Simulation summary

optB88-vdW//rev-vdW-DF2 predicts that RuO adsorbed on the Ru(0001) surface precovered with 5.9 × 10^14 N atoms/cm² (slab area 1.02 × 10⁻¹⁴ cm² per cell) (remark: the same calculation in rev-vdW-DF2 missed its lab check on clean surfaces) has a formation energy (against Ru(s), H2O(g) and H2(g)) of 1.27 eV and a change in adsorption energy from the clean surface (positive if weaker) of 0.18 eV.
r2SCAN+rVV10//rev-vdW-DF2 gives CH3O on ethylbenzene-modified Mo(110) (1.7 ethylbenzene molecules nm⁻²) (1.75 nm² cell, PhEt: ethylbenzene) (remark: the same calculation in rev-vdW-DF2 missed its lab check on clean surfaces; the search may have missed a lower arrangement of the layer) a formation energy (against CH4(g), H2O(g) and H2(g)) of -0.34 eV.